Computed values

Compound; Case; Theory; Remark; Result
a free-standing (001) film of 6 cation layers cut from monoclinic (P21/c) ZrO2; with 3 H2O taken up on each face per 27 Å² cell; one-shot HSE06 on r2SCAN+rVV10 orbitals and geometries; "not checked against measurements; some molecules are loosely bound and turn easily; sensitive to the arrangement of H; the k-mesh can miss a band edge"; "electron affinity (from the bulk band edge, face with the higher vacuum level) 2.51 eV; electron affinity (from the bulk band edge, face with the lower vacuum level) 1.55 eV"
Pca2_1 Hf0.5Zr0.5O2 (001) slab in vacuum (6 cation layers); polar axis c, Hf and Zr in alternate planes, with 2 NH3 taken up on each face per 26 Å² cell, faces named by its polarization as cut; one-shot HSE06 on r2SCAN+rVV10 orbitals and geometries; "not checked against measurements; the lowest empty level may be a vacuum state; the film left that phase as it relaxed, and what it became depends on the search; sensitive to the arrangement of H; the k-mesh can miss a band edge"; "electron affinity (polarization's positive face) 0.53 eV; electron affinity (polarization's negative face) 1.69 eV; calculated band gap (counting any surface states) 4.0 eV"
slab model of the monoclinic HfO2 (010) surface (P21/c, free-standing, 6 cation layers); with 1 × (O replaced by 2 Cl) on each face per 26 Å² cell; one-shot HSE06 on r2SCAN+rVV10 orbitals and geometries; "not checked against measurements; the k-mesh can miss a band edge"; electron affinity (from the bulk band edge, mean of both faces) 3.59 eV
free-standing slab model of the anatase (I41/amd) TiO2 (100) surface containing 8 cation layers; 2×1 cell, with 10 H2O taken up on each face per 72 Å² cell; one-shot HSE06 on r2SCAN+rVV10 orbitals and geometries; "not checked against measurements; some molecules are loosely bound and turn easily; sensitive to the arrangement of H; one-shot gaps come out too wide in this compound; the k-mesh can miss a band edge"; electron affinity (from the bulk band edge, mean of both faces) 3.02 eV